monoclinic Bi2MnMgS4Br2 (C2/m) | PET-OMat-S (machine-learned potential) (remark: not the ground state) | lowest zone-centre optic mode frequency (negative when imaginary): 33.83 1/cm
monoclinic AlNaSe2 (C2/m) | PET-MAD-S 1.6 (machine-learned potential) | lowest zone-centre optic mode frequency (negative when imaginary): 37.50 1/cm
tetragonal Cu2Ti3 (I4/mmm) | GGA-PBEsol | lowest zone-centre optic mode frequency (negative when imaginary): 153.4 1/cm
orthorhombic CdBeSe2 (Pmn2_1) | PET-MAD-S 1.6 (machine-learned potential) | lowest zone-centre optic mode frequency (negative when imaginary): 44.48 1/cm
orthorhombic AlGa2Sr (Pnma) | GGA-PBEsol | lowest zone-centre optic mode frequency (negative when imaginary): 54.32 1/cm
tetragonal ScAsS (P4/nmm) | PET-OMat-S (machine-learned potential) | lowest zone-centre optic mode frequency (negative when imaginary): 81.81 1/cm
InAl2P2Sb (Imm2) | PET-OMat-S (machine-learned potential) | lowest zone-centre optic mode frequency (negative when imaginary): 56.05 1/cm
tetragonal RuMoV (P4/nmm) | GGA-PBEsol | lowest zone-centre optic mode frequency (negative when imaginary): 95.08 1/cm
Rh3Zn2Al (Cmmm) | GGA-PBEsol | lowest zone-centre optic mode frequency (negative when imaginary): 87.72 1/cm
tetragonal HfSc4Mg3 (P4/mmm) | PET-MAD-S 1.6 (machine-learned potential) | lowest zone-centre optic mode frequency (negative when imaginary): 56.85 1/cm
AgZnInSe3 (Cm) | SevenNet-0 (machine-learned potential) | lowest zone-centre optic mode frequency (negative when imaginary): 27.66 1/cm
tetragonal CuNiPtTa (I-4m2) | SevenNet-0 (machine-learned potential) | lowest zone-centre optic mode frequency (negative when imaginary): 97.66 1/cm
tetragonal RuMoNb6 (I4/mmm) | SevenNet-0 (machine-learned potential) | lowest zone-centre optic mode frequency (negative when imaginary): 66.15 1/cm
tetragonal PdTi4S8 (I-4m2) | MACE-MPA-0 (machine-learned potential) | lowest zone-centre optic mode frequency (negative when imaginary): 33.35 1/cm
Ga4BNP4 (Cm) | MACE-MPA-0 (machine-learned potential) | lowest zone-centre optic mode frequency (negative when imaginary): 85.06 1/cm
Nb4InTe4Se4 (F-43m) | GGA-PBEsol | lowest zone-centre optic mode frequency (negative when imaginary): -99.48 1/cm
tetragonal AlMoTaTi (P4mm) | GGA-PBEsol | lowest zone-centre optic mode frequency (negative when imaginary): 137.6 1/cm
tetragonal ordered InP0.4As0.6 (I-4m2) | PET-OMat-S+D3(BJ) (machine-learned potential) | lowest zone-centre optic mode frequency (negative when imaginary): 42.96 1/cm
monoclinic Sn2Au9Ca3 (C2/m) | PET-MAD-S 1.6 (machine-learned potential) (remark: doubtful: it relaxed to a cell whose proportions differ from the given one's by over 8%) | lowest zone-centre optic mode frequency (negative when imaginary): 20.63 1/cm
tetragonal Ga2Sc2La (I4/mmm) | GGA-PBEsol | lowest zone-centre optic mode frequency (negative when imaginary): 107.2 1/cm
tetragonal NiHfGe2 (P4/nmm) | GGA-PBEsol | lowest zone-centre optic mode frequency (negative when imaginary): 88.39 1/cm
monoclinic Cu5Sb (C2/m) | SevenNet-0 (machine-learned potential) | lowest zone-centre optic mode frequency (negative when imaginary): 85.13 1/cm
Li2MgTiO4 (I-4m2) | rigid-ion Morse (force field) | lowest zone-centre optic mode frequency (negative when imaginary): -118.2 1/cm
trigonal Al6CuNiPt2 (P3m1) | SevenNet-0 (machine-learned potential) | lowest zone-centre optic mode frequency (negative when imaginary): 48.89 1/cm